Computed values

When RuO4 [I-42m] is calculated with evGW0@r²SCAN, the calculated direct band gap is 6.197 eV.
We ran DD-RSH-CAM on vacancy-ordered double perovskite Rb2PtCl6 ((001) biaxial strain, ε = +0.5%) and found that its calculated direct band gap is 4.971 eV.
In experiments on BiSCl (Pnma), the band gap is 1.89 eV (SbSI type). When demicheleite-(Cl) (BiSCl) [Pnma, No. 62] is calculated with PBE0@PBE, the calculated direct band gap is 3.288 eV.
When Cs2LiYI6 [Fm-3m, No. 225] ([110] axis strained uniaxially by +1%) is calculated with HSE06, the calculated direct band gap is 4.053 eV, the energy relative to the unstrained structure is 0.207 meV atom⁻¹ and the axial stress under uniaxial loading (tensile positive) is 0.170 GPa.
We ran r²SCAN on Cs2BaTe2 [Ibam, No. 72] (keeping the Cs2PbTe2 lattice) and found that its calculated direct band gap is 2.565 eV.
When ordered Sn1.5Si1.5N4 [C2, No. 5] ([001] axis strained uniaxially by +0.5%) is calculated with evGW0@r²SCAN, the calculated direct band gap is 3.123 eV.
We ran HSE06+D3(BJ) on WMo2Se4Te2 [P-6m2, No. 187] and found that its calculated direct band gap is 0.847 eV.
We ran B1WC on Ba3Mg2Cu2As4 [P-3m1, No. 164] ([11-20] axis strained uniaxially by +1%) and found that its calculated direct band gap is 1.290 eV.
We ran B3PW91 on ordered Hf0.5Zr0.5O3 [Pm, No. 6] and found that its calculated direct band gap is 5.715 eV and its median ħω of optical transitions is 11.51 eV.
We ran HSE06+D3(BJ) on C6Cl4O2 [P21/c] and found that its calculated direct band gap is 2.587 eV.
Measurements on SiC (3C, F-43m) find a smallest direct gap of 6.0 eV (298 K). When 2H-SiC is calculated with HSE06@PBE, the calculated direct band gap is 5.081 eV.
We ran QSGW on SrAl2ZrO6 [R32, No. 155] and found that its calculated direct band gap is 6.436 eV.
When Ba2CdB2O6 [R-3m, No. 166] is calculated with DD-r²SCANH, the calculated direct band gap is 6.347 eV.
When Ga4Al4Se7S [P3m1, No. 156] (at a pressure of 1.5 GPa) is calculated with HSE06+D3, the calculated direct band gap is 2.060 eV.
When Cs2PdS2 [Cmc21] (-3.6% biaxial strain in the (100) plane, other dimensions held) is calculated with GW (G0W0 from PBE), the calculated direct band gap is 2.442 eV.
We ran HSE06 on Sr3MgFe2O9 [P-3m1, No. 164] ((0001) biaxial strain, ε = -4.5%) and found that its calculated direct band gap is 1.997 eV and its highest spin moment of any atom is 2.683 μ_B.